formula, space group, case, method, surface formation energy [J m-2]
As3BIn2(11-20), "P3m1, no. 156", 8.1 Å thin film, PET-OMat-S (machine-learned potential), 0.10